Simulation summary

DFT-HSE06 gives an oxygen interstitial complexed with hafnium-site tungsten (O_i–W_Hf) in m-HfO2 (charge +1, spin 1/2, about C1 symmetry, nucleus: W with 7 O at 1.87 to 2.29 Å, part of the defect, 3.72 Å from the atom with the most spin) (remark: transition-metal guests' couplings missed their lab check; this charge is never the stable one; the PAW potential made test molecules' isotropic parts too large; the isotropic part lacks core polarization; in a test radical the isotropic part was over 25% off the all-electron value) a smallest-magnitude principal value of A(¹⁸³W) of -0.57 MHz, a tungsten-183 principal hyperfine parameter (middle by magnitude) of -0.70 MHz and a largest-magnitude principal value of the ¹⁸³W hyperfine tensor of -0.96 MHz.